DFT results

Crystal, Space group, System, Theory, Remark, E_form [eV]
In3Ag8Sr3, "C2/m, #12", "neutral In vacancy (V_In) (next to 6 Ag and 2 In), 28-atom cell, from the pure elements", LDA, doubtful: it includes the strain energy of another functional's geometry, 1.58
InGa6AsSb6, P1, "neutral Ga vacancy (site 3 of 6), 42-atom cell, from the pure elements", rMS-RPBEl, doubtful: it includes the strain energy of another functional's geometry, 2.15
GaBa2AsO, "P-1, #2", "neutral Ga self-interstitial (Ga_i), 30-atom cell, from the pure elements", PET-OMat-S (machine-learned potential), -, 1.45
Ag2Te2Se, P-1, "neutral H interstitial, 30-atom cell, from the pure elements", PET-MAD-S 1.6 (machine-learned potential), -, 0.58
TaTi5Sb2, "P-4m2, #115", "neutral antisite Ti on the Sb sublattice (Ti_Sb), 32-atom cell, from the pure elements", r2SCAN, -, 1.40
Pb6S4SeTe, "Cm, #8", "neutral Pb vacancy (V_Pb) (next to 1 S, 2 Se and 2 Te), 36-atom cell, from the pure elements", r2SCAN+rVV10, -, 2.17
ZnKRbGe, "Amm2, #38", "neutral K self-interstitial (K_i), 32-atom cell, from the pure elements", vdW-DF-cx, doubtful: it includes the strain energy of another functional's geometry, 1.40
Zr2Hf2S3Se5, "P1, #1", "neutral Zr self-interstitial (Zr_i), 48-atom cell, from the pure elements", r2SCAN+rVV10, -, -1.79